We ran HSE06-D3(BJ)//r²SCAN+rVV10 on the reaction SiH3Cl(g) → SiH3* + Cl* (dissociative adsorption) at the two atoms of one dimer (bare Ge and bare Ge) on otherwise H-covered Si(001) with a (2×1) reconstruction (A = 2.36 nm² per surface cell) (remark: r2SCAN+rVV10 missed its lab check on barriers) and found that its transition-state energy relative to the adsorbed state is 0.38 eV, its energy of the transition state above the separated reactants is -0.14 eV, its reverse barrier height E_b,rev is 1.72 eV and its energetic span δE, max(E_j − E_i) with state j after state i is 0.38 eV. We ran optB88-vdW//r²SCAN+rVV10 on the reaction WCl5 → WCl4* + Cl* on a-SiO₂ with an OH site density of 4.1 sites/nm² (A = 1.45 nm² per cell) (remark: r2SCAN+rVV10 missed its lab check on barriers; one patch of a glass that a learned potential made; the slab has a lower form) and found that its ΔE‡ (from the adsorbed state) is 2.86 eV and its saddle-point energy relative to the isolated reactants is 1.72 eV. When the reaction Ga(CH3)3(g) → Ga(CH3)2* + CH3* (dissociative adsorption) at two neighbouring top atoms (bare Si and bare Si) on otherwise H-covered Si(111) (1.15 nm² cell) is calculated with r²SCAN+rVV10 (remark: this method missed its lab check on barriers; no saddle was found; the barrier from the intact adsorbed state is unknown), the activation barrier from the start of the path is 0.00 eV. When the reaction SiMe3(NMe2) → SiMe3* + NMe2* (SiMe3(NMe2) = (dimethylamino)trimethylsilane) on W(110) + (2×1)-O(3-fold hollow) at θ = 1/2 (A = 1.13 nm² per cell) is calculated with r²SCAN+rVV10 (remark: this method missed its lab check on barriers), the ΔE‡ (from the adsorbed state) is 0.66 eV and the saddle-point energy relative to the isolated reactants is -0.20 eV. When the reaction Et2S → C2H5S* + C2H5* (Et2S = diethyl sulfide) on bare Mo(110) (1.12 nm² cell) is calculated with r²SCAN+rVV10 (remark: this method missed its lab check on barriers), the ΔE‡ (from the adsorbed state) is 0.75 eV and the saddle-point energy relative to the isolated reactants is -1.60 eV. We ran rev-vdW-DF2//r²SCAN+rVV10 on the reaction C2H5S* + H2 → EtSH + H* at a full inhibitor layer of ethanethiol (bound by EtSH + OH* → C2H5S* + H2O; 4.5 per nm²) on a-Al₂O₃ with an OH site density of 7.2 sites/nm² (A = 1.11 nm² per cell) (remark: r2SCAN+rVV10 missed its lab check on layers' densities and losses; an approximate top, which may be no true saddle; one patch of a glass that a learned potential made; the slab has a lower form) and found that its ΔE‡ (from the adsorbed state) is 1.48 eV and its saddle-point energy relative to the isolated reactants is 1.44 eV. When the reaction N-H* + N-AlEt2* → (N)2AlEt* + C2H6 (later ligand exchange; following N-H* + AlEt3 → N-AlEt2* + C2H6; the grafted Al is bonded to one N and one NH2 of the surface) on AlN(101̄0) with NH₂ on every surface Al and H on every surface N, one per atom (A = 0.93 nm² per surface cell) is calculated with rev-vdW-DF2//r²SCAN+rVV10 (remark: r2SCAN+rVV10 missed its lab check on barriers; a higher saddle may lie on the way; a lower path may exist), the activation energy is 1.29 eV and the reverse barrier height with respect to the products in their adsorbed state is 0.91 eV. When the reaction HfI4 → HfI3* + I* on bare TiN(100) (1.16 nm² cell) is calculated with optB88-vdW//r²SCAN+rVV10 (remark: r2SCAN+rVV10 missed its lab check on barriers), the ΔE‡ (from the adsorbed state) is 0.99 eV and the saddle-point energy relative to the isolated reactants is -2.61 eV. When the reaction O-H* + Ti(NMe2)4 → O-Ti(NMe2)3* + HNMe2 (Ti(NMe2)4 = tetrakis(dimethylamido)titanium) on a-HfO₂ with an OH site density of 6.7 sites/nm² (A = 1.19 nm² per cell) is calculated with HSE06-D3(BJ)//r²SCAN+rVV10 (remark: r2SCAN+rVV10 missed its lab check on barriers; includes a rearrangement of the surface; one patch of a glass that a learned potential made; other bonds change too), the ΔE‡ (from the adsorbed state) is 0.15 eV. When the reaction O-H* + HfCp(OMe)3 → O-Hf(OMe)3* + CpH (HfCp(OMe)3 = (cyclopentadienyl)trimethoxohafnium) on β-Si₃N₄(0001) with surface group densities of 6.0 nm⁻² (OH) and 6.0 nm⁻² (NH) (A = 1.50 nm² per cell) is calculated with ωB97M-V//r²SCAN+rVV10 (remark: r2SCAN+rVV10 missed its lab check on barriers; a higher saddle may lie on the way; the slab has a lower form), the ΔE‡ (from the adsorbed state) is 1.22 eV and the saddle-point energy relative to the isolated reactants is -0.07 eV. We ran rev-vdW-DF2//r²SCAN+rVV10 on the etch step (*C)3SiH + HF(g) → (*C)3SiF + H2(g) (HF replacing H) on 4H-SiC(0001):H (1 H per top Si) (simulation cell of 0.98 nm²) (remark: r2SCAN+rVV10 missed its lab check on barriers; on the hexagonally stacked one of this polytype's two terraces) and found that its intrinsic activation barrier (referenced to the adsorbed reactants) is 1.42 eV, its ΔE_TS vs. isolated reactants is 1.32 eV and its energy barrier for the back reaction from the adsorbed product complex is 2.63 eV. When the reaction O-[C4H12NSi]* + MoCl5 → O-MoCl4* + [C4H12NSi]Cl at a full inhibitor layer of bis(dimethylamino)dimethylsilane (bound by SiMe2(NMe2)2 + H* → SiC4H12N* + C2H7N; 1.4 per nm²), less one molecule per cell, on Cu₂O(100) with 5.6 bridging OH per 100 Å² (model for the native oxide on copper) (A = 1.43 nm² per cell) is calculated with HSE06-D3(BJ)//r²SCAN+rVV10 (remark: not checked against measurements; its electronic state is in doubt), the ΔE‡ (from the adsorbed state) is 3.15 eV, the reaction energy to the adsorbed products, relative to the separated reactants is -1.19 eV and the reaction energy including product desorption, relative to the separated reactants is -1.42 eV. When the reaction Mo(CO)6 → Mo(CO)5* + CO on a-MoO₃ with 4.1 OH/nm² (Mo native oxide model) (A = 1.46 nm² per cell) is calculated with optB88-vdW//r²SCAN+rVV10 (remark: r2SCAN+rVV10 missed its lab check on barriers; from a constrained structure, not a true saddle; one patch of a glass that a learned potential made), the ΔE‡ (from the adsorbed state) is 1.27 eV and the saddle-point energy relative to the isolated reactants is 0.41 eV. When the reaction O-InMe(dmp)* + H2O → O-In(OH)(dmp)* + CH4 (co-reactant's ligand exchange; following O-H* + InMe2(dmp) → O-InMe(dmp)* + CH4; the grafted In is bonded to two O of the surface; dmp = 3-dimethylaminopropyl) on InGaZnO₄ (amorphous, OH coverage 6.9 nm⁻²) (in-plane supercell area of 1.16 nm²) is calculated with r²SCAN+rVV10 (remark: this method missed its lab check on barriers; one patch of a glass that a learned potential made; the barrier may be largely the molecule's release from another site), the transition-state energy above the adsorbed reactants is 1.53 eV, the ΔE_TS (vs. separated reactants) is 0.58 eV and the back-reaction barrier from the surface-bound products is 1.48 eV. We ran rev-vdW-DF2//r²SCAN+rVV10 on the reaction SiMe2(NMe2)2 → C6H17N2Si* + H* (by C-H scission; SiMe2(NMe2)2 = bis(dimethylamino)dimethylsilane) on bare Pt(111) slab (A = 1.07 nm² per cell) (remark: r2SCAN+rVV10 missed its lab check on barriers; its electronic state is in doubt) and found that its ΔE‡ (from the adsorbed state) is 0.65 eV and its saddle-point energy relative to the isolated reactants is -0.93 eV. When the reaction Si2H6(g) → SiH3* + SiH3* (dissociative adsorption; the two halves go to facing atoms of two dimer rows) at whichever two nearby dimer atoms give the lowest path (bare Ge and bare Ge) on clean Ge(001)-2×1, strained by +1.5% in its plane (2.64 nm² cell) is calculated with RPBE//r²SCAN+rVV10 (remark: r2SCAN+rVV10 missed its lab check on barriers; a lower path may exist), the transition-state energy relative to the adsorbed state is 1.04 eV, the energy of the transition state above the separated reactants is 1.40 eV and the energetic span δE, max(E_j − E_i) with state j after state i is 1.40 eV.